Simulation summary

HSE06-D3(BJ)//r²SCAN+rVV10 predicts that the reaction N (adatom) + Si (top layer) → N (top layer) + Si (adatom) (an adatom's exchange into the top layer) on 2×1 reconstruction of the clean Si(001) surface (2.36 nm² simulation cell) (remark: not checked against measurements; a bare dimer is flat rather than buckled in some state; its electronic state is in doubt) has a barrier height of 1.11 eV and a reverse barrier of 0.35 eV.
r²SCAN + harmonic transition-state theory gives a regular Si-O bond near the interface of SiO2 on Si0.75Ge0.25(001) strained to Si (0.6 Å into the Si0.75Ge0.25 from interface 1, total charge 0, reaction: Si-O + H2 → Si-H + H-O) (remark: one path at one site in one model; the reactants have a lower arrangement; only H's modes are counted; no tunnelling; not checked against measurements) a hydrogen/deuterium rate ratio of the forward reaction at 125 °C of 2.0 and a hydrogen/deuterium rate ratio of the forward reaction at 400 °C of 2.0.
DD-PBE0 on HSE06 geometries gives the v_O–Mg_Si complex in α-quartz silica (charge -1, spin 1/2, about C1 symmetry, nucleus: O with 1 Si at 1.55 Å and 1 Mg at 1.82 Å, 4.28 Å from the atom with the most spin) a ¹⁷O hyperfine coupling (Axx + Ayy + Azz)/3 of -2.73 MHz, an A_dip(¹⁷O) (A∥ = A_iso + 2A_dip) of -1.18 MHz, an e²qQ/h for ¹⁷O of -2.55 MHz and a Voronoi spin population of the atom of 0.007 electrons.
r²SCAN+rVV10 predicts that a loss peak (mostly the O-H stretch of OH bonded to Si) in the infrared difference spectrum (after less before, reacting groups only, field normal to the surface, 20 cm-1 line width) of the step O-H* + HfCl4 → O-HfCl3* + HCl on Si(100)-(2×1), with one OH and one H on each dimer, and every OH on the same side of the row (1.2 nm² cell) (remark: not checked against measurements; this method's intensities are noisy on Si and Ge, and weak ones by twofold or more; the product may have lower forms) has a per-cell reduction in infrared intensity IIR, from peak height as a single-line equivalent of 40 km/mol.